## C3N3RhSr3 (P6_3/m), (11-20) surface
r²SCAN results
E_surf: 0.7 J m-2

## Ba3Ca2N6Si2 (C2/c), (11-1) surface
r²SCAN results
E_surf: 0.8 J m-2